Q: What does DFT (r2SCAN) give for interstitial La in amorphous MgSiO3 (defect charge +3, energetically preferred site of each cell, arithmetic mean over cells) (remark: a learned potential made the glass)?
A: The atoms-in-molecules (AIM) charge on La is 2.25 e and the total spin moment of the cell is 0.0 Bohr magnetons.

Task: estimate the DFT (r2SCAN) result for vacancy-mediated migration of La in cubic RuSi (Pm-3m, #221) (substituting for Ru, as a complex with a vacant Ru site).
Answer: Bader charge of La in the lowest-energy configuration 0.82 e, La magnetic moment in the lowest-energy configuration 0 Bohr magnetons, ΔV_rel (ground state) 15.8 Å³, minimum La-Si distance in the ground state 2.57 Å and minimum La-Ru distance in the ground state 3.09 Å

Task: estimate the DFT (r2SCAN) result for interstitial La in amorphous ZrSiO4 (charge state +3, averaged over cells) (remark: a learned potential made the glass).
Answer: q_Bader(La) at the migration saddle 2.25 e, saddle-point net spin moment for migration 0.0 Bohr magnetons, distance from La to its nearest atom at the transition state of migration 2.21 Å and distortion energy of the amorphous matrix at the saddle point for migration 5.28 eV